bismuth indium sulfide (Bi3InS6) (Cmc2_1) by r2SCAN + SOC (remark: The undoped crystal's own electrons and holes change the coefficient by 10 μV/K or more up to 10¹⁸ per cm³ at 900 K, and the second set's often at heavier doping and lower temperature too. Those values hang on the gap, and on giving electrons and holes the same relaxation time. r2SCAN usually makes a gap too narrow. HSE06 gives these bands a gap of 1.46 eV) → S (undoped, τ ∝ 1/DOS, 600 K) -779 μV/K, S (undoped, τ ∝ 1/DOS, 900 K) -533 μV/K
rhodium uranium oxide (Rh2UO6) (P4_2/mnm) by r2SCAN + SOC (remark: The undoped crystal's own electrons and holes change the coefficient by 10 μV/K or more up to 10¹⁹ per cm³ at 600 K and up to 10²⁰ at 900 K, and the second set's often at heavier doping and lower temperature too. Those values hang on the gap, and on giving electrons and holes the same relaxation time. r2SCAN usually makes a gap too narrow. HSE06 gives these bands a gap of 1.95 eV) → S (undoped, τ ∝ 1/DOS, 300 K) 850 μV/K, S (undoped, τ ∝ 1/DOS, 600 K) 461 μV/K, S (undoped, τ ∝ 1/DOS, 900 K) 339 μV/K